{"formula": "AgCO₃", "sg": "Ama2", "xc": "rev-vdW-DF2", "total magnetic moment per atom [μ_B/atom]": 0.00}
{"formula": "LuPt2Si2", "sg": "Cmme", "xc": "r2SCAN", "total magnetic moment per atom [μ_B/atom]": 0.00}
{"formula": "SnNiLa", "sg": "Pnma", "xc": "PBEsol", "total magnetic moment per atom [μ_B/atom]": 0.00}
{"formula": "IrAuF₆", "sg": "P1̄", "xc": "r2SCAN", "total magnetic moment per atom [μ_B/atom]": 0.25}